DFT results

regular Si-O bond in the near-interface region of SiO2 on the (001) surface of Si0.75Ge0.25 strained to Si, 0.8 Å into the amorphous SiO2 from interface 1, total charge 0, reaction: among the atoms of Si-O + HCl, a step that breaks Cl-H and forms Si-Cl and O-H | HISS (remark: one path at one site in one model; not checked against measurements) | ΔE_IS vs. neutral site + HCl(g) 0.74 eV | formation energy of the final state from the neutral site and gas-phase HCl 2.04 eV
a regular Si-N bond near the interface of nitrided SiO2 on Si(001), 1.5 Å into the amorphous SiO2 from interface 1, total charge 0, reaction: Si-N + HCl → Si-Cl + H-N | r2SCAN+rVV10 (remark: one path at one site in one model; may include a change elsewhere in the stack; not checked against measurements) | ΔE_IS vs. neutral site + HCl(g) 0.49 eV | energy of the transition state with respect to the neutral site plus free HCl 3.30 eV | formation energy of the final state from the neutral site and gas-phase HCl 1.02 eV
normal Al–O bond near the Al2O3/In0.5Ga0.5As interface on the cation-terminated (001) face, 1.3 Å into the amorphous Al2O3 from interface 1, the upper cation-terminated (001) face of In0.5Ga0.5As against Al2O3, total charge 0, reaction: among the atoms of Al-O + HCl, a step that breaks In-Cl, O-Al, Al-O and O-H and forms As-In, O-H, Al-O and Al-Cl | r²SCAN (remark: one path at one site in one model; an end point may not be fully relaxed; not checked against measurements) | ΔE_IS vs. neutral site + HCl(g) -0.68 eV